DFT results

tetragonal O3SrZr, -1% strain applied along the [110] axis by rigid-ion Morse (force field) -> energy relative to the unstrained cell 1.400 meV/atom, uniaxial stress, positive in tension -3.225 GPa
tetragonal ordered In0.4Ga0.6As (I-4m2), uniaxially strained by +2.25% along [110], zero transverse strain by MACE-MPA-0 (machine-learned potential) -> energy relative to the unstrained cell 2.990 meV/atom, uniaxial stress, positive in tension 1.632 GPa
low clinoenstatite MgO3Si, [010], [001] shear strain component = +3.38% by rigid-ion Morse (force field) -> energy relative to the unstrained cell 2.632 meV/atom, shear stress 2.321 GPa
monoclinic N2SrZn2 (P2/m), +1.6% strain applied along the [100] axis by PET-MAD-S 1.6 (machine-learned potential) -> energy relative to the unstrained cell 1.250 meV/atom, uniaxial stress, positive in tension 1.687 GPa
tetragonal CaO6SrTi2 (I-42m), +1% strain applied along the [110] axis by PBE -> energy relative to the unstrained cell 0.588 meV/atom, uniaxial stress, positive in tension 2.254 GPa
orthorhombic Fe2MnNi9 (Cmmm), (001) in-plane biaxial strain of -0.8% by MEAM (force field) -> energy relative to the unstrained cell 1.148 meV/atom, mean in-plane stress, positive in tension -2.063 GPa
monoclinic Al5Co3 (Pm), under biaxial strain of +2% in the (001) plane, other dimensions fixed by PBEsol (remark: doubtful) -> energy relative to the unstrained cell 10.77 meV/atom
ordered InSe0.5S0.5, 2D form, biaxial in-plane strain ε = -1.2% by MS2 -> energy relative to the unstrained cell 3.080 meV/atom, mean in-plane stress, positive in tension -0.989 N/m
tetragonal O6SnSr2Ti (I4/m), under biaxial strain of +2.4% in the (001) plane, other dimensions fixed by optB88-vdW -> energy relative to the unstrained cell 15.03 meV/atom, mean in-plane stress, positive in tension 7.357 GPa
tetragonal S2Si (I-42d), -3% strain applied along the [100] axis by PBE -> energy relative to the unstrained cell 2.048 meV/atom, uniaxial stress, positive in tension -0.953 GPa
orthorhombic ordered Si0.5Ge0.5 (Pnma), uniaxially strained by +3% along [010], zero transverse strain by MACE-MPA-0 (machine-learned potential) -> energy relative to the unstrained cell 8.571 meV/atom, uniaxial stress, positive in tension 4.065 GPa
orthorhombic CoNi2Si6 (Immm), +2% strain applied along the [010] axis by GFN1-xTB (tight binding) -> energy relative to the unstrained cell 0.551 meV/atom, uniaxial stress, positive in tension 0.564 GPa
trigonal Mg2O4Si (P-3m1), +1% strain applied along the [0001] axis by rigid-ion Morse (force field) -> energy relative to the unstrained cell 0.955 meV/atom, uniaxial stress, positive in tension 2.854 GPa
LiAg3 (P63/mmc), +3% biaxial strain in the (0001) plane, other dimensions held by PET-OMat-S (machine-learned potential) -> energy relative to the unstrained cell 12.69 meV/atom, mean in-plane stress, positive in tension 3.656 GPa
rhombohedral Cd2GeO6Sn (R3), under biaxial strain of +1% in the (0001) plane, other dimensions fixed by PET-MAD-S 1.6 (machine-learned potential) -> energy relative to the unstrained cell 3.533 meV/atom, mean in-plane stress, positive in tension 4.848 GPa
SnSSe (Cm), +0.8% biaxial strain in the (001) plane by PET-OMat-S+D3(BJ) (machine-learned potential) -> energy relative to the unstrained cell 1.174 meV/atom, mean in-plane stress, positive in tension 0.858 GPa
InGaAlP3 (Imm2), -2% biaxial strain in the (001) plane by GFN1-xTB (tight binding) -> energy relative to the unstrained cell 5.676 meV/atom, mean in-plane stress, positive in tension -2.006 GPa
T′-CuO4Pr2, (001) in-plane biaxial strain of +1% by MACE-MPA-0 (machine-learned potential) -> energy relative to the unstrained cell 2.788 meV/atom, mean in-plane stress, positive in tension 3.107 GPa
trigonal ordered HgS0.5Se0.5 (P3m1), +2% strain applied along the [0001] axis by vdW-DF -> energy relative to the unstrained cell 1.861 meV/atom, uniaxial stress, positive in tension 1.016 GPa
Mg6S3Te2Se (P31m), +0.5% biaxial strain in the (0001) plane by PET-OMAD-S (machine-learned potential) -> energy relative to the unstrained cell 0.275 meV/atom, mean in-plane stress, positive in tension 0.333 GPa
CaCu5-type LaCo5 (P6/mmm), +2.4% biaxial strain in the (11-20) plane by PET-OMat-S (machine-learned potential) -> energy relative to the unstrained cell 2.993 meV/atom, mean in-plane stress, positive in tension 1.905 GPa
BaSr2Ti3O9 (P4/mmm), +0.8% biaxial strain in the (001) plane by r2SCAN -> energy relative to the unstrained cell 1.593 meV/atom, mean in-plane stress, positive in tension 2.887 GPa
Ba2TiSnO6 (Pmm2), +0.5% biaxial strain in the (010) plane by PET-OMat-S (machine-learned potential) -> energy relative to the unstrained cell 0.476 meV/atom, mean in-plane stress, positive in tension 1.081 GPa
monoclinic AgF4Li (P21/c), uniaxially strained by +4.5% along [100], zero transverse strain by PET-MAD-S 1.6+D3(BJ) (machine-learned potential) -> energy relative to the unstrained cell 7.119 meV/atom, uniaxial stress, positive in tension 3.584 GPa
monoclinic HfO5W (Pm), +0.75% strain applied along the [100] axis by PET-OMAD-S (machine-learned potential) -> energy relative to the unstrained cell 0.414 meV/atom, uniaxial stress, positive in tension 1.278 GPa
tetragonal NiP4Si3 (I-42m), (110) in-plane biaxial strain of +0.75% by PBEsol -> energy relative to the unstrained cell 1.355 meV/atom, mean in-plane stress, positive in tension 1.704 GPa
rhombohedral B2O3 (R-3c), (0001) in-plane biaxial strain of +3% by rev-vdW-DF2 -> energy relative to the unstrained cell 16.80 meV/atom, mean in-plane stress, positive in tension 8.814 GPa
orthorhombic MoO3, -1% strain applied along the [100] axis by LDA -> energy relative to the unstrained cell 0.177 meV/atom, uniaxial stress, positive in tension -0.472 GPa
orthorhombic Sn2V (Fddd), uniaxially strained by +1.6% along [010], zero transverse strain by PET-OMAD-S (machine-learned potential) -> energy relative to the unstrained cell 2.593 meV/atom, uniaxial stress, positive in tension 2.596 GPa
MoP (P-6m2), +2.4% biaxial strain in the (0001) plane by PET-OMat-S (machine-learned potential) -> energy relative to the unstrained cell 17.77 meV/atom, mean in-plane stress, positive in tension 8.088 GPa
rhombohedral ordered AlP0.5As0.5 (R3m), (0001) in-plane biaxial strain of +3% by PET-MAD-S 1.6 (machine-learned potential) -> energy relative to the unstrained cell 19.04 meV/atom, mean in-plane stress, positive in tension 4.530 GPa
rhombohedral GaInO3 (R3c), (0001) in-plane biaxial strain of +1.6% by PET-MAD-S 1.6 (machine-learned potential) -> energy relative to the unstrained cell 7.187 meV/atom, mean in-plane stress, positive in tension 6.455 GPa